* ThScPt2 (space group Fm-3m), (111) surface: r2SCAN meta-GGA (remark: perhaps lowered by a distortion) surface energy 0.89 J/m2
* Ga2MnMoRu3Ti (space group Cmme), (001) slab: DFT (PBEsol) surface energy 2.64 J/m2
* Na3Nb4O24Sr5V4 (space group C2), (22-3) slab: r2SCAN meta-GGA surface energy 1.19 J/m2
* CrO4Pt (space group I4_1md), (100) slab: r2SCAN meta-GGA surface energy 1.34 J/m2
* Be2Mn (space group Fd-3m), (110) slab: r2SCAN meta-GGA surface energy 2.78 J/m2
* Nb6WBi (space group Pm-3), (211) surface: r2SCAN meta-GGA surface energy 2.24 J/m2
* Co9Ti2W (space group P-3m1), (10-11) slab: r2SCAN meta-GGA surface energy 2.71 J/m2
* Fe2Pd3Sn4Ti4 (space group P4_2/nmc), (001) slab: r2SCAN meta-GGA surface energy 1.41 J/m2
* Cr4FeNaS8 (space group F-43m), (100) slab: r2SCAN meta-GGA (remark: may be polar) surface energy 0.58 J/m2
* CoFeGaNb (space group F-43m), (111) slab: r2SCAN meta-GGA surface energy 2.42 J/m2
* Cr4Pd (space group I4/m), (121) surface: r2SCAN+rVV10 surface energy 2.27 J/m2
* Ag2Pm3 (space group P4/mmm), (001) slab: r2SCAN meta-GGA surface energy 0.91 J/m2